Calculations on silver iodide (110)/silicon(100), lattice match 2 with r2SCAN+rVV10 with HSE06 band edges yield a valence band offset (AgI relative to Si) of -0.879 eV and a conduction band offset (AgI relative to Si) of 0.281 eV.